Computed values

r2SCAN meta-GGA run on V6MnSn (Pm-3) finished: bulk modulus = 155 GPa
r2SCAN meta-GGA run on Co-Ni-Zn compound CoNi2Zn (Fm-3m) finished: bulk modulus = 186 GPa
r²SCAN+U run on Mg3Fe2PdO10B2 (Pbam) finished: bulk modulus = 169 GPa
r2SCAN meta-GGA run on KW4O12 (potassium tungsten oxide) (Im-3m) finished: bulk modulus = 249 GPa
r2SCAN meta-GGA run on Zr2TiMo5N3 (zirconium titanium molybdenum nitride) (P4/mmm) finished: bulk modulus = 267 GPa
r2SCAN meta-GGA run on copper chromate (Cmcm) finished: bulk modulus = 82 GPa
r2SCAN meta-GGA run on beta-beryllia finished: bulk modulus = 213 GPa; vs measured: BeO (P63mc): bulk modulus = 224.4 GPa (ground-state structure, not zinc-blende)
r2SCAN meta-GGA run on ZnScMoS4 (zinc scandium molybdenum sulfide) (Imma) finished: bulk modulus = 87 GPa